DFT results

compound  case  theory  remark  ⁷¹Ga QCC (C_Q) [MHz]
amorphous InGaZnO4 (cooled at 3 K/ps)  Ga atom (bonded to 5 O; 3.85 Å from the defect) at an O vacancy (charge 0; the missing O was bonded to 3 In; nearest metals In at 1.7 Å, In at 2.1 Å, In at 2.4 Å, Ga at 2.9 Å and Ga at 3.5 Å)  HSE06 on r2SCAN geometries  such values missed their lab check; a learned potential made the glass  6.8